Simulation summary

MoAlB4 [P6/mmm]
functional: MS-PBEl
ΔEf: -0.2 eV/atom

Ba5Sb4 [Cmce]
functional: r2SCAN+rVV10
ΔEf: -1.3 eV/atom

HfTi2S5Se [P3m1]
functional: r2SCAN+D3(BJ)+SOC
ΔEf: -1.6 eV/atom

rock-salt HgO [Fm-3m]
functional: r2SCAN+D3(BJ)
ΔEf: -0.3 eV/atom
measured: HgO (montroydite, Pnma): formation enthalpy -21.7 kcal/mol (red form)

RhFeZr2 [P4/mmm]
functional: DFT (PBEsol)
ΔEf: -0.5 eV/atom

GaCuMgSr [R3m]
functional: DFT-LDA
ΔEf: -0.2 eV/atom

V2Ir3In [P4/mmm]
functional: vdW-DF2
ΔEf: -0.3 eV/atom

InTi8 [I4/mmm]
functional: r2SCAN meta-GGA
ΔEf: -0.1 eV/atom

SnGaAuS4 [I-4]
functional: r2SCAN meta-GGA
ΔEf: -0.5 eV/atom

Ir3Ga2Al [P4/mmm]
functional: r2SCAN meta-GGA
ΔEf: -0.6 eV/atom

MgCa3AsSe2Cl [Immm]
functional: PET-OMAD-S (machine-learned potential)
ΔEf: -1.7 eV/atom

YSH [P6_3/mmc]
functional: optPBE-vdW
ΔEf: -1.7 eV/atom

Al2CO [P-4m2]
functional: DFT (PBEsol)
ΔEf: -1.3 eV/atom

NaYO2 [C2/m]
functional: r2SCAN meta-GGA
ΔEf: -3.1 eV/atom

CrCdAlF6 [P312]
functional: r2SCAN meta-GGA
ΔEf: -2.4 eV/atom

PbGa4 [I4/m]
functional: optB88-vdW
ΔEf: 0.1 eV/atom

AuPSeS [P1]
functional: r2SCAN meta-GGA
remark: doubtful: it includes the strain energy of another functional's geometry
ΔEf: -0.1 eV/atom

ordered Hf0.75Zr0.25Pb2 [Cm]
functional: PET-OMAD-S (machine-learned potential)
ΔEf: 0.0 eV/atom

Hf4N [Pm-3m]
functional: DFT (PBEsol)
ΔEf: -0.8 eV/atom

Si5Sn [P3m1]
functional: BLYP
remark: doubtful: it includes the strain energy of another functional's geometry
ΔEf: 0.1 eV/atom

PtAg3 [P63/mmc]
functional: HSE06 hybrid DFT
remark: doubtful: it includes the strain energy of another functional's geometry
ΔEf: 0.0 eV/atom

Ge4S3Te [C2/m]
functional: r2SCAN meta-GGA
ΔEf: -0.1 eV/atom

Al4Ga3P6As [R3m]
functional: DFT-LDA
remark: doubtful: it includes the strain energy of another functional's geometry
ΔEf: -0.5 eV/atom

lithium gallium oxide (LiGaO2) [R-3m]
functional: r2SCAN-L
ΔEf: -1.9 eV/atom